r²SCAN predicts that W incorporated on the Hf sublattice (8-fold site) in In₃Hf₅ [P6₃/mcm] (1 out of 20) has a DOS near EF (about ±0.4 eV) of 0.697 states/eV per atom.
r2SCAN+D3(BJ)-ATM predicts that the (112̄0) face of ordered Sc₀.₅In₀.₅N [P3m1] (t_film = 8.9 Å) has an E_vac − E_VBM of 4.60 eV.
MACE-MPA-0 (machine-learned potential) gives the neutral N vacancy in Al₄CN₂O [I4̄2m] (40-atom supercell, referenced to the pure elements) a ΔEf of 4.45 eV.
MACE-MPA-0 (machine-learned potential) predicts that a neutral Ge vacancy in CaGeO3 [R-3] (40-atom cell, from the pure elements) has a ΔEf of 10.31 eV.